DFT results

DFT-r2SCAN predicts that orthorhombic Nb₄AuIn (Cmmm) has a real relative permittivity (n² − k²) at 633 nm of -2.8 and an absorptive part ε_2 of the complex permittivity for 633 nm light of 23.
DFT-r2SCAN gives orthorhombic La₂RuRh₄B₄ (Fmmm) a real relative permittivity (n² − k²) at 633 nm of 5.5 and an absorptive part ε_2 of the complex permittivity for 633 nm light of 27.
DFT-r2SCAN gives hexagonal ScNi₇ (P6̄m2) a real relative permittivity (n² − k²) at 633 nm of -9.8 and an absorptive part ε_2 of the complex permittivity for 633 nm light of 17.
r2SCAN+rVV10 predicts that monoclinic SrCu₂Bi₂ (P2₁/m) has a real relative permittivity (n² − k²) at 633 nm of 7.1 and an absorptive part ε_2 of the complex permittivity for 633 nm light of 15.
DFT-r2SCAN predicts that tetragonal CoPd₄Pt₅ (P4/mmm) has a real relative permittivity (n² − k²) at 633 nm of -21 and an absorptive part ε_2 of the complex permittivity for 633 nm light of 21.
DFT-r2SCAN predicts that hexagonal MgRh₆Si₄ (P6̄m2) has a real relative permittivity (n² − k²) at 633 nm of 3.3 and an absorptive part ε_2 of the complex permittivity for 633 nm light of 19.
DFT-r2SCAN predicts that hexagonal ordered MnSb₀.₅As₀.₅ (P6̄m2) has a real relative permittivity (n² − k²) at 633 nm of -5.7 and an absorptive part ε_2 of the complex permittivity for 633 nm light of 13.
DFT-r2SCAN predicts that USbS (P4/nmm) has a real relative permittivity (n² − k²) at 633 nm of 1.2 and an absorptive part ε_2 of the complex permittivity for 633 nm light of 6.2.
DFT-r2SCAN gives trigonal Fe₂Ni (P3̄m1) a real relative permittivity (n² − k²) at 633 nm of -3.8 and an absorptive part ε_2 of the complex permittivity for 633 nm light of 22.
DFT-r2SCAN gives cubic Pd₂₁Sn₂P₆ (Fm3̄m) a real relative permittivity (n² − k²) at 633 nm of -4.8 and an absorptive part ε_2 of the complex permittivity for 633 nm light of 20.
DFT-r2SCAN gives Zr4CuO2 (Cmcm) a real relative permittivity (n² − k²) at 633 nm of 0.64 and an absorptive part ε_2 of the complex permittivity for 633 nm light of 21.
DFT-r2SCAN gives tetragonal Y₄ZnAl₃ (P4/mmm) a real relative permittivity (n² − k²) at 633 nm of -1.8 and an absorptive part ε_2 of the complex permittivity for 633 nm light of 31.
DFT-r2SCAN gives Ca3MgPd3 (Cmcm) a real relative permittivity (n² − k²) at 633 nm of -6.9 and an absorptive part ε_2 of the complex permittivity for 633 nm light of 7.6.
DFT-r2SCAN gives rhombohedral Ca₃Pd₇Ag₂ (R3̄m) a real relative permittivity (n² − k²) at 633 nm of -8.9 and an absorptive part ε_2 of the complex permittivity for 633 nm light of 19.
DFT-r2SCAN predicts that tetragonal La₂Rh₄AgSb₃ (P4̄m2) has a real relative permittivity (n² − k²) at 633 nm of 3.8 and an absorptive part ε_2 of the complex permittivity for 633 nm light of 15.
DFT-r2SCAN gives Cu2Au7Ga2 (C2/m) a real relative permittivity (n² − k²) at 633 nm of -16 and an absorptive part ε_2 of the complex permittivity for 633 nm light of 11.
DFT-r2SCAN predicts that orthorhombic YPtSn₃ (Cmmm) has a real relative permittivity (n² − k²) at 633 nm of 2.9 and an absorptive part ε_2 of the complex permittivity for 633 nm light of 24.
DFT-r2SCAN predicts that tetragonal SrRh₂GaGe (P4/nmm) has a real relative permittivity (n² − k²) at 633 nm of -4.6 and an absorptive part ε_2 of the complex permittivity for 633 nm light of 15.
DFT-r2SCAN predicts that La8RhIn2 (C2/m) has a real relative permittivity (n² − k²) at 633 nm of -5.2 and an absorptive part ε_2 of the complex permittivity for 633 nm light of 24.
DFT-r2SCAN predicts that Ag2CuSb (P4/mmm) has a real relative permittivity (n² − k²) at 633 nm of 1.3 and an absorptive part ε_2 of the complex permittivity for 633 nm light of 16.
DFT-r2SCAN gives orthorhombic YTi₂ (Cmcm) a real relative permittivity (n² − k²) at 633 nm of 0.43 and an absorptive part ε_2 of the complex permittivity for 633 nm light of 24.
DFT-r2SCAN predicts that AgAu7In2Sn2 (I4/mmm) has a real relative permittivity (n² − k²) at 633 nm of -25 and an absorptive part ε_2 of the complex permittivity for 633 nm light of 15.
DFT-r2SCAN gives orthorhombic Mg₂ZnGa₅ (Pbam) a real relative permittivity (n² − k²) at 633 nm of -47 and an absorptive part ε_2 of the complex permittivity for 633 nm light of 20.
DFT-r2SCAN predicts that orthorhombic Mg₃Pt₂Ga (Ibam) has a real relative permittivity (n² − k²) at 633 nm of -14 and an absorptive part ε_2 of the complex permittivity for 633 nm light of 16.
DFT-r2SCAN predicts that orthorhombic Pd₅Zn₆ (Immm) has a real relative permittivity (n² − k²) at 633 nm of -10 and an absorptive part ε_2 of the complex permittivity for 633 nm light of 11.
DFT-r2SCAN predicts that triclinic Ta₂Nb₅Pd₂ (P1̄) has a real relative permittivity (n² − k²) at 633 nm of -9.2 and an absorptive part ε_2 of the complex permittivity for 633 nm light of 25.
DFT-r2SCAN gives SrPd2Zn4 (P42/mnm) a real relative permittivity (n² − k²) at 633 nm of -6.5 and an absorptive part ε_2 of the complex permittivity for 633 nm light of 16.
DFT-r2SCAN gives hexagonal PaPt₂Al (P6₃/mmc) a real relative permittivity (n² − k²) at 633 nm of 1.4 and an absorptive part ε_2 of the complex permittivity for 633 nm light of 16.
DFT-r2SCAN gives orthorhombic Rh₄Sn₅ (Fmmm) a real relative permittivity (n² − k²) at 633 nm of -1.6 and an absorptive part ε_2 of the complex permittivity for 633 nm light of 22.
DFT-r2SCAN gives orthorhombic Sc₄SbS₂ (Cmcm) a real relative permittivity (n² − k²) at 633 nm of 0.03 and an absorptive part ε_2 of the complex permittivity for 633 nm light of 12.
DFT-r2SCAN gives cubic HfNiPtAl (F4̄3m) a real relative permittivity (n² − k²) at 633 nm of 5.2 and an absorptive part ε_2 of the complex permittivity for 633 nm light of 8.4.
DFT-r2SCAN predicts that Sc3ZrZn4 (P4/mmm) has a real relative permittivity (n² − k²) at 633 nm of 3.2 and an absorptive part ε_2 of the complex permittivity for 633 nm light of 20.